ZnAg2SiO4 (space group I-42m) by r2SCAN+rVV10 => E_form -1.6 eV/atom
Zn2Pd3Mo (space group P4/mmm) by GGA-PBEsol => E_form -0.4 eV/atom
Al3In3As2N3Sb (space group Cm) by GGA-PBEsol => E_form -0.2 eV/atom
InHfMg2 (space group P4/mmm) by SOGGA11 => E_form -0.1 eV/atom
SnMg4SiO8 (space group P3m1) by r²SCAN => E_form -2.6 eV/atom
Pt5Mo (space group Cmmm) by r2SCAN-L (remark: doubtful: it includes the strain energy of another functional's geometry) => E_form -0.2 eV/atom
MnCo2AuN (space group P4/mmm) by DFT-LDA => E_form -0.2 eV/atom
NbSnHf2O8 (space group Cmm2) by r²SCAN => E_form -3.0 eV/atom
GaAlPN (space group P3m1) by GGA-PBEsol => E_form -0.4 eV/atom
TiZrWN3 (space group P-6) by GGA-PBEsol => E_form -1.3 eV/atom
Cu2HgSnSe2Te2 (space group C2) by r²SCAN => E_form -0.3 eV/atom
Al2BaGe2O8 (space group P-3) by HSE (remark: doubtful: it includes the strain energy of another functional's geometry) => E_form -2.6 eV/atom
ZrNbAs (space group I4/mmm) by HSE => E_form -1.0 eV/atom
AuYOS (space group R-3m) by HSE => E_form -1.9 eV/atom
MnFe2Al3 (space group Cmmm) by DFT-LDA (remark: doubtful: it includes the strain energy of another functional's geometry) => E_form -0.2 eV/atom
Fe6AlGaSi4 (space group I4/mmm) by HSE => E_form 0.1 eV/atom